First-principles data

When CsScH2P2O8 (P21/c) (+4.5% uniaxial strain along [100]) is calculated with r2SCAN+D3(BJ), the frequency of the lowest Γ-point optical mode (negative values denote imaginary frequencies) is 37.14 cm-1, the mean electronic dielectric constant ε_∞ is 2.730 and the long-wavelength refractive index n_∞ averaged over polarisation directions is 1.652.